Calculated properties

## cubic MgNi3O4 (Pm-3n, cubic)
PBEsol results
remark: doubtful: it includes the strain energy of another functional's geometry
ΔEf: -1.3 eV per atom

## tetragonal KLaO6Sn2 (P4/mmm, tetragonal), +3% uniaxial strain along [001]
PBE+D3(BJ) results
remark: doubtful
hole conductivity effective mass (directional harmonic mean): 1.991 m_e